| compound | symmetry | method | V/N [Å^3/atom] |
|---|---|---|---|
| CsBr₂ | #12 | GGA-PBEsol | 44.6 |
| Au₅Ta | #189 | r²SCAN | 17.3 |